Calculated properties

When a dilute Mg solute in HfTi2C3 (Immm) is calculated with r2SCAN, the heat of solution of Mg on Hf's site is 2.43 eV, the heat of solution of Mg on Hf's site at saturation is 2.43 eV and the change of volume by one atom of Mg on Hf's site is -1.7 Å³.